Computed values

[r2SCAN meta-GGA] Cr2S3 (dichromium trisulfide) (R-3c, #167): B_0 = 106 GPa
[r2SCAN meta-GGA] SrCa2Pd9 (R-3m): B_0 = 113 GPa
[r2SCAN meta-GGA] Ag2 Cu1 Y3 (P4/mmm, #123): B_0 = 73 GPa
[r2SCAN meta-GGA] Fe1 Ni6 Pt1 (P4/mmm, #123): B_0 = 219 GPa